- vacuum-separated ZrO2 (001) slab containing 6 cation planes and constructed from the non-centrosymmetric orthorhombic structure (space group Pca2_1), polar axis c, with 1 × (O replaced by 2 Cl) on each face per 27 Å² cell, faces named by its polarization as cut: r2SCAN on r2SCAN+rVV10 geometries (remark: not checked against measurements; the film left that phase as it relaxed, and what it became depends on the search; rough, as the bare film leaves this phase) total-energy change per oxygen atom of the bare film replaced by 2 Cl, with uptake of HCl and release of H2O (exothermic if negative) -0.962 eV
- vacuum-separated Hf0.5Zr0.5O2 (011) slab containing 8 cation planes and constructed from the non-centrosymmetric orthorhombic structure (space group Pca2_1), polar axis c, Hf and Zr in alternate planes, 1×2 cell, with 3 × (OH⁻ added on the positive face and H⁺ added on the negative face) per 75 Å² cell: PBEsol on r2SCAN+rVV10 geometries (remark: not checked against measurements; includes the effect of the field from its faces' net charge; it may have no barrier to the lower form; rough, as the bare film leaves this phase; only metastable) H2O adsorption energy per pair of charges placed on the faces, relative to the clean slab (negative if exothermic) -1.066 eV